Calculated properties

According to r2SCAN, InGaAl₂Se₆ (space group Cm) (+2.4% biaxial strain in the (001) plane) has an E_strain of 7.951 meV per atom and a mean in-plane normal stress in the tension-positive convention of 1.876 GPa. At the PBEsol level, a two-dimensional structure of ordered InSe₀.₅S₀.₅ (+1.5% biaxial strain in its plane) shows an E_strain of 3.274 meV per atom and an avg. in-plane σ_2D (tension > 0) of 1.060 N/m. According to PET-OMAD-S (machine-learned potential), TaWC2 (space group Pmm2) (+1% biaxial strain in the (001) plane) has an E_strain of 4.483 meV per atom and a mean in-plane normal stress in the tension-positive convention of 6.329 GPa. According to CHGNet 0.3.0+D3(BJ) (machine-learned potential), SiO₂ (space group C2) (+2% biaxial strain in the (001) plane, other dimensions held) has an E_strain of 5.018 meV per atom and a mean in-plane normal stress in the tension-positive convention of 2.373 GPa.